First-principles data

Compound  Space group  Functional  Remark  Energy of mixing from Ge2Sb2S5 and Ge2Bi2S5 in the Cm structure [meV/atom]
Ge2BiSbS5  Cm  DFT-LDA  doubtful: the cell and its end members may not have kept one structure  1.405